Calculations on LaCu2InSn in P4/nmm with r²SCAN yield a mean interband ε″ (800–2500 nm) of 24.
Calculations on tetragonal TiVGa2 in P4/mmm, no. 123 with r²SCAN yield a mean interband ε″ (800–2500 nm) of 29.
With r²SCAN, we obtain for Ag6Au5Sb in Immm a mean interband ε″ (800–2500 nm) of 52.
Calculations on La6Sn2AsSe3 in C2/m with r2SCAN+rVV10 yield a mean interband ε″ (800–2500 nm) of 10.
Calculations on monoclinic Zr2BeP in P2_1/m, no. 11 with r²SCAN yield a mean interband ε″ (800–2500 nm) of 21.
Calculations on Mo2IrPd in Pmm2 with r²SCAN yield a mean interband ε″ (800–2500 nm) of 50.
Calculations on trigonal ScCu8Au3 in P3m1, no. 156 with r²SCAN yield a mean interband ε″ (800–2500 nm) of 59.
With r²SCAN, we obtain for D022-scandium trialuminide a mean interband ε″ (800–2500 nm) of 25.
With r²SCAN, we obtain for NbRh2Au in Pmmn a mean interband ε″ (800–2500 nm) of 46.
Calculations on tetragonal Ba2RuRhSi2 in P-4m2, no. 115 with r2SCAN+rVV10 yield a mean interband ε″ (800–2500 nm) of 17.
Calculations on tetragonal LaMoN3 in P4mm, no. 99 with r²SCAN yield a mean interband ε″ (800–2500 nm) of 4.7.
With r²SCAN, we obtain for Zr10Si7 in P-31m a mean interband ε″ (800–2500 nm) of 31.
With r²SCAN, we obtain for tetragonal FePt2Cu in P4/mmm, no. 123 a mean interband ε″ (800–2500 nm) of 31.
With r²SCAN, we obtain for Ag5AuZn6 in Immm a mean interband ε″ (800–2500 nm) of 7.9.
Calculations on rhombohedral La6CoIr2Au in R3, no. 146 with r²SCAN yield a mean interband ε″ (800–2500 nm) of 36.
With r²SCAN, we obtain for La2NiIrB2N2 in P-4m2 a mean interband ε″ (800–2500 nm) of 15.
With r2SCAN+rVV10, we obtain for monoclinic Sr3Ir2Sb4 in C2/m, no. 12 a mean interband ε″ (800–2500 nm) of 25.
With r²SCAN, we obtain for tetragonal Hf2TiAuC in P4/mmm, no. 123 a mean interband ε″ (800–2500 nm) of 16.
With r²SCAN, we obtain for orthorhombic ordered BaGe0.5Si0.5 in Amm2, no. 38 a mean interband ε″ (800–2500 nm) of 8.7.
With r²SCAN, we obtain for RhZn4Ga in C2/c a mean interband ε″ (800–2500 nm) of 40.
With r²SCAN, we obtain for tetragonal Ti5MnIr4 in P4/mmm, no. 123 a mean interband ε″ (800–2500 nm) of 41.
Calculations on orthorhombic Y2Rh2Ga in Immm, no. 71 with r²SCAN yield a mean interband ε″ (800–2500 nm) of 32.
Calculations on orthorhombic HfRu4Ga3 in Pmmm, no. 47 with r²SCAN yield a mean interband ε″ (800–2500 nm) of 22.
With r2SCAN+rVV10, we obtain for orthorhombic RbNaPdSb2 in Cmcm, no. 63 a mean interband ε″ (800–2500 nm) of 15.
Calculations on orthorhombic Ru5PtAl6 in Immm, no. 71 with r²SCAN yield a mean interband ε″ (800–2500 nm) of 11.
With r2SCAN+rVV10, we obtain for Ac3GeSe2 in Immm a mean interband ε″ (800–2500 nm) of 3.4.
With r²SCAN, we obtain for tetragonal NbFeAl2 in P4/mmm, no. 123 a mean interband ε″ (800–2500 nm) of 32.
Calculations on monoclinic Mg2Ag5Au5 in C2/m, no. 12 with r²SCAN yield a mean interband ε″ (800–2500 nm) of 39.
Calculations on hexagonal SrPd in P6_3/mmc, no. 194 with r²SCAN yield a mean interband ε″ (800–2500 nm) of 17.
With r²SCAN, we obtain for orthorhombic Sc2Pt5Al in Pbam, no. 55 a mean interband ε″ (800–2500 nm) of 29.
With r²SCAN, we obtain for tetragonal Sc2ZrRu5B2 in P4/mbm, no. 127 a mean interband ε″ (800–2500 nm) of 44.
Calculations on La4ScTe5 in R-3m with r2SCAN+rVV10 yield a mean interband ε″ (800–2500 nm) of 4.9.